When a neutral Sb vacancy in a sheet of BiSbTe3 (20-atom cell) is calculated with DFT-PBEsol (remark: doubtful: the moment doesn't fit the electron count, so bands are partly filled on this k-mesh), the total magnetization of the cell is 0.506 μ_B and the highest spin moment of any atom is 0.038 μ_B.
We ran MACE-MPA-0 (machine-learned potential) on HfGeSi₂N₄O₂ (No. 1) and found that its speed of sound (shear waves, polycrystal) is 2.793 km s⁻¹ and its Debye temperature from elastic constants is 388.1 K.
When Cs₃P₂Cl₉ (No. 164) is calculated with DFT-r2SCAN, the calculated largest energy gap near the Fermi level is 2.336 eV and the calculated HOMO-LUMO gap is 2.336 eV.
When a sheet of MoReS4 (Pmma) (1 layer) is calculated with PBE+D3(BJ), the density of electronic states g(E) within roughly 0.2 eV on either side of the Fermi level is 0.510 states/eV per atom.
We ran HSEsol on TiHfO₄(010) surface (No. 11) (film thickness 7.3 Å) and found that its IP is 8.53 eV.
We ran HSE06@PBE on the (100) surface of GaAl2As3 (Imm2) (10.2 Å film) and found that its calculated E_gap is 1.49 eV.
We ran HSE03 on PbKCsO₃ (No. 11) and found that its calculated E_gap is 2.57 eV.
When TlCu₂S₂ (No. 139) is calculated with DFT-r2SCAN, the density of electronic states g(E) within roughly 0.2 eV on either side of the Fermi level is 0.526 states/eV per atom.
When LiSbTe₂(101̄0) surface (No. 164) (film thickness 11.1 Å) is calculated with PET-OMAD-S (machine-learned potential), the E_surf is 0.31 J/m^2.
When LaNaOSe (No. 160) is calculated with DFT-r2SCAN, the calculated largest energy gap near the Fermi level is 2.573 eV and the calculated HOMO-LUMO gap is 2.573 eV.
We ran DFT-PBE on In₃PAs₂ (No. 156) (remark: doubtful: it includes the strain energy of another functional's geometry) and found that its heat of formation is -0.23 eV/atom.
We ran DFT-r2SCAN on neutral arsenic on the silver site (As_Ag) in Ag₃Ca₃PAs₂ (No. 143) (27-atom simulation cell, with respect to the elemental phases) (remark: doubtful: it includes the strain energy of another functional's geometry) and found that its defect formation energy is 1.68 eV.
When SnKCsCl₆(110) surface (No. 216) (film thickness 7.4 Å) is calculated with DFT-PBE, the E_surf is 0.06 J/m^2.
We ran DFT-PBE on LaB₅C(110) surface (No. 99) (film thickness 5.9 Å) and found that its IP is 4.69 eV.
When LuTaO4 (C2/m) is calculated with DFT-PBE (remark: doubtful), the hole conductivity effective mass (directional harmonic mean) is 6.988 m0.
We ran HSE06@PBE on the (0001) surface of alpha-quartz SiO2 (P3221) (9.1 Å film) and found that its IP is 9.76 eV. In the lab, SiO2 (amorphous) shows an ionisation energy of 9.4 eV.